First-principles data

PBEsol+D3(BJ)-ATM predicts that L10 VIr has a density of states N(E) averaged over approximately EF ± 0.2 eV of 1.050 states/eV per atom and a mean Fermi velocity ⟨vF⟩ of 4.638 10⁵ m/s.

HISS gives AgZnVO4 (I-4) (+1.6% biaxial strain in the (100) plane) a lowest optical phonon frequency at Γ (imaginary shown as negative) of 64.73 cm^-1.